Calculated properties

A neutral vacant oxygen site in bismuth aluminum oxide (Bi$_{3}$Al$_{5}$O$_{12}$) (Ia$\bar{3}$d) (O-rich) was studied in r2SCAN, where its formation energy equals 5.68 eV. strontium titanium tantalum carbide (SrTi$_{7}$Ta$_{8}$C$_{16}$) (P$\bar{1}$) was studied in PBEsol, where its magnetic moment equals 0.00 μB/atom. Si1 Te4 Tl2 Zn1 (I$\bar{4}$2m) was studied in HSE06, where its calculated least direct gap equals 1.00 eV and its calculated band gap with spin-orbit coupling equals 0.74 eV. copper mercury aluminum telluride (CuHg$_{2}$AlTe$_{4}$) (I$\bar{4}$) was studied in r2SCAN+rVV10, where its formation energy equals -0.28 eV/atom. samarium gallium telluride (SmGaTe$_{2}$) (P2$_{1}$/m) was studied in HSE06 (remark: 4f levels left out), where its calculated least direct gap equals 1.34 eV and its calculated band gap with spin-orbit coupling equals 1.19 eV. sodium copper tantalum selenide (Na$_{2}$CuTaSe$_{4}$) (P$\bar{4}$2m) was studied in r2SCAN, where its bulk modulus equals 12 GPa. Within r2SCAN, ZnGa2Se4 (P-42m) is found to have a volume of 24.0 Å³/atom. Al17 N3 O21 (P1) was studied in HSE06, where its calculated least direct gap equals 5.93 eV, its density equals 3.72 g/cm³ and its energy above competing phases equals 50 meV/atom. Within r2SCAN, the B1 O3 Tl1(10$\bar{1}$4) surface (R$\bar{3}$c) is found to have a semilocal electron affinity of 5.95 eV and a semilocal ionisation energy of 7.20 eV. Within r2SCAN, scandium titanium nitride (ScTi$_{2}$N$_{3}$) (Immm) is found to have a volume of 10.0 Å³/atom. Within HSE06, Ag4 Ge2 Hg1 S7 (Cc) is found to have a calculated least direct gap of 1.68 eV and a calculated band gap with spin-orbit coupling of 1.62 eV. The (010) surface of magnesium ruthenium oxide (MgRuO$_{4}$) (P2/c) was studied in r2SCAN, where its adsorption energy of whole H2 in r2SCAN equals -0.13 eV. Within r2SCAN, strontium aluminum oxide (Sr$_{3}$Al$_{2}$O$_{6}$) (R32) is found to have a volume of 15.5 Å³/atom. Within r2SCAN+U, the (001) surface of sodium manganese chromium oxide (Na$_{2}$MnCr$_{2}$O$_{6}$) (Cmcm) is found to have an ionization potential of 1.67 eV. Silicon at an interstitial site in Ag2 Cu1 Sb1 Te4 (I$\bar{4}$2m) was studied in r2SCAN+rVV10 (remark: with the framework broken), where its binding energy of one added Si atom equals 0.03 eV. Within r2SCAN, Ge1 Li2 S4 Zn1 (Pc) is found to have a static permittivity that screens a point charge of 7.2.